Computed values

BaSr2In3, (101) slab, slab thickness ca. 8 Å, Miller indices {310} in the underlying cubic lattice, Al substitution at the outermost In positions
functional: HSE06
computed bandgap: 0.00 eV

rock-salt indium arsenide, Cd(In), site fraction 1/16
functional: LDA
remark: doubtful: it includes the strain energy of another functional's geometry
ΔE_sub: 0.44 eV

Ti4Ni3 (R-3), W(Ti) (site 1 of 3), site fraction 1/16
functional: r2SCAN
ΔE_sub: -0.43 eV

1T-niobium disulfide
functional: r²SCAN-L
near-Fermi-level density of states (DOS, window half-width ≈ 0.4 eV): 0.543 states/eV per atom

PtNi3 (I4/mmm)
functional: SOGGA
magnetic moment: 0.62 μB per atom
expt.: Ni0.75Pt0.25 (alloy): saturation moment per atom 0.44 μB

ThSi2-type yttrium disilicide (I4_1/amd)
functional: r²SCAN-L
remark: doubtful: it includes the strain energy of another functional's geometry
heat of formation: -0.50 eV atom⁻¹

Ta2V3W (R-3m)
functional: HSE12s
computed bandgap: 0.00 eV

LaFe2PN (Cmcm), (1 0 0) face, 5.6 Å thick layer
functional: PBEsol
near-Fermi-level density of states (DOS, window half-width ≈ 0.2 eV): 0.999 states/eV per atom

Ir2CoZn, (100) film, about 9 Å thick, with Ni for the outermost Co
functional: PBEsol
magnetic moment: 0.10 μB per atom

Co4Ni3Ag (P2/m), neutral v(Co) (next to 4 Ag, 6 Co and 2 Ni), periodic cell with 32 atoms
functional: PBEsol
near-Fermi-level density of states (DOS, window half-width ≈ 0.4 eV): 1.161 states/eV per atom
near-EF spin polarization: -70.34 %
net spin magnetic moment per cell: 33.14 μB
largest on-site spin moment: 1.777 μB

ordered Mg1.5Cd0.5SnO4 (Imm2), neutral Cd(Mg) (6-fold site), periodic cell with 28 atoms
functional: B3PW91
computed largest energy gap near the Fermi level: 3.225 eV
computed E_gap (HOMO-LUMO): 3.225 eV

RaPtBr5Cl (Cm)
functional: mBEEF
V/N: 33.5 Å³ per atom

ordered HfSnS3.5Se0.5 (Pm)
functional: HISS
computed largest energy gap near the Fermi level: 1.093 eV
computed E_gap (HOMO-LUMO): 1.093 eV

matlockite-type BaFBr (P4/nmm), Se substituting for Br, 1 in 8
functional: TASK
net spin magnetic moment per cell: 1 μB
largest on-site spin moment: 0.389 μB

strontium orthosilicate (Fddd), (0 1 0) face, 7.6 Å thick layer
functional: HSE06
computed bandgap: 3.57 eV

GaAlNAs (Cm), neutral Al(Ga) (next to 3 N), periodic cell with 36 atoms
functional: PBEsol
near-Fermi-level density of states (DOS, window half-width ≈ 0.4 eV): 0.073 states/eV per atom

Ti5ZnGa2 (I4/mmm), (1 0 0) face, 7.9 Å thick layer
functional: r2SCAN
E_vac − EF: 3.99 eV

Ag3Zn3In (P6_3/m), (0001) face, 11.6 Å thick layer
functional: PBEsol
surface energy per unit area: 0.82 J m-2

ScHf5C6 (C2/m)
functional: PET-OMat-S (machine-learned potential)
V/N: 12.5 Å³ per atom

Ir3Ni5Si8 (Cm), neutral v(Ir) (6-fold site), 32 atoms per supercell, pure elements as reference
functional: PET-OMat-S (machine-learned potential)
formation energy E_f: 2.41 eV

GaBNP, In(Ga) in a sheet, site fraction 1/8
functional: HSE06
E_vac − E_CBM: 3.66 eV

Y5Bi4Sb (Immm)
functional: vdW-DF-C09
computed bandgap: 0.00 eV

Ca2Cu2Sn (C2/c)
functional: PET-OMAD-S (machine-learned potential)
heat of formation: -0.37 eV atom⁻¹

Nb4SeS (Imma)
functional: GFN1-xTB (tight binding)
remark: doubtful: it relaxed to a cell whose proportions differ from the given one's by over 8%
computed bandgap: 0.00 eV

Sc2ZrNi4Si4 (Immm), Ge(Si) (9-fold site), 12.5% Ge substitution
functional: mBEEF
near-Fermi-level density of states (DOS, window half-width ≈ 0.4 eV): 0.482 states/eV per atom

MgPb7Se4S4 (Cm)
functional: PBEsol
heat of formation: -0.62 eV atom⁻¹

BeAg2I4 (I-42m), (1 0 1) face, 11.2 Å thick layer
functional: PBEsol
E_vac − E_CBM: 3.21 eV

Al5As3Sb2 (Imm2), (100) surface, 8.3 Å film
functional: r2SCAN
VBM depth below vacuum: 5.42 eV

Na5HCl4 (I4/mmm), (1 0 0) face, 3.9 Å thick layer
functional: HSE06
computed bandgap: 4.56 eV

Mg15Bi (P-6m2)
functional: r2SCAN
a-axis length: 6.393 Å
lattice parameter c: 10.33 Å

Ti3Ni5 (Amm2)
functional: MACE-MPA-0 (machine-learned potential)
compression modulus: 155 GPa

TiMoReS6, ultrathin sheet
functional: r2SCAN
near-Fermi-level density of states (DOS, window half-width ≈ 0.4 eV): 0.173 states/eV per atom